According to rev-vdW-DF2, a 2D sheet of NbO2I [Pnma] (1 monolayer) has a formation energy of -2.25 eV atom⁻¹.
At the MACE-MPA-0 (machine-learned potential) level, Ag6CuPt7 [Amm2] shows a formation energy of -0.02 eV atom⁻¹.
At the HSE06 hybrid DFT level, a neutral tellurium-on-selenium antisite defect in Cd4MnSe4Te [I-4] (30-atom supercell, referenced to the pure elements) shows an energy of formation of 0.48 eV.
According to r2SCAN meta-GGA, ordered ZnGa1.5Al0.25In1.25 [C2/m] has a cell volume per atom of 19.5 Å^3/atom.
According to WC, KTlCl2 [Fm-3m] has a hole effective mass (harmonic mean over directions) of 1.746 m_e.
At the HSE06 hybrid DFT level, the (110) surface of MgAu7Al2 [I4/mmm] (t_film = 4.3 Å) (remark: doubtful: it includes the strain energy of another functional's geometry) shows a specific surface energy of 0.79 J/m2.
According to HSE06 hybrid DFT, the (10-10) surface of ScAgSn [P63mc] (t_film = 15.8 Å) (remark: doubtful: it includes the strain energy of another functional's geometry) has a specific surface energy of 1.32 J/m2.
At the vdW-DF-C09 level, a neutral missing gallium atom (next to 2 As and 2 Sb) in ordered GaP0.25As0.5Sb0.25 [P-4m2] (32-atom supercell, referenced to the pure elements) (remark: doubtful: it includes the strain energy of another functional's geometry) shows an energy of formation of 1.65 eV.
At the GGA-PBEsol level, the (110) surface of MgHfNi2Bi2 [I-42d] (4.4 Å film) shows a specific surface energy of 1.17 J/m2.
According to r2SCAN meta-GGA, RhRu3Ni2 [Pm] (remark: doubtful: a missing or small moment may come from starting with too little spin, or none) has a cell volume per atom of 12.7 Å^3/atom.
At the HSE06 hybrid DFT level, the (0001) surface of MgMn2F6 [R-3] (t_film = 10.1 Å) shows a ⟨dNN⟩ of 2.051 angstrom, a distance between the top and bottom atomic planes of the slab of 6.837 angstrom and a shortest interatomic distance of 2.025 angstrom.
At the GGA-PBEsol level, MnFeCoPd [P4mm] shows a formation energy of 0.10 eV atom⁻¹.